DFT results

compound & symmetry & case & method & acoustic phonon contribution to electron resistivity (to the nearest 5%) [%] & DOS effective mass m*$_{d}$ of electrons with HSE06 band energies [m_e] \\
\hline
ZnBaO$_{2}$ & P3$_{1}$21, trigonal & carriers: electrons & PBEsol, with HSE06's band energies & 5 & 0.39 \\
corundum-type In$_{2}$O$_{3}$ & - & carriers: electrons & PBEsol, with HSE06's band energies & 0.00 & 0.21 \\
BeCd$_{4}$Te$_{5}$ & I$\bar{4}$, tetragonal & carriers: electrons & PBEsol, with HSE06's band energies & 0.00 & 0.12 \\